Calculated properties

Q: What does WC give for AgAlS$_{2}$ (space group R3m, #160)?
A: The ΔE$_{f}$ is -0.72 eV/atom.